Simulation summary

Within binary-encounter-Bethe (BEB) theory on G0W0 levels//ωB97X-D3(BJ), gaseous SnCl2Br2 (name: dibromodichlorotin) (remark: not checked against measurements) is found to have a total ionization cross section at an incident electron energy of 100 eV of 17.0 Å², a total ionization cross section at an incident electron energy of 200 eV of 12.8 Å², a total ionization cross section at an incident electron energy of 500 eV of 7.15 Å² and a total ionization cross section at an incident electron energy of 1000 eV of 4.25 Å².

an O vacancy defect near the interface of an amorphous Al2O3 film with a β-Ga2O3(-201) substrate (0.8 Å into the β-Ga2O3 from interface 2, total charge +1, reaction: H in the O vacancy → the vacancy + H on a nearby anion) was studied in HSE06 + transition-state theory with a kT/h prefactor (remark: one path at one site in one model; not checked against measurements), where its log10 of the forward rate constant (s⁻¹) from the ZPE-corrected barrier at 125 °C equals -10.3, its log10 of the forward rate constant (s⁻¹) from the ZPE-corrected barrier at 400 °C equals -0.6, its log10 of the backward rate constant in s⁻¹, including ZPE correction, at 125 °C equals -2.4 and its log10 of the backward rate constant in s⁻¹, including ZPE correction, at 400 °C equals 4.1.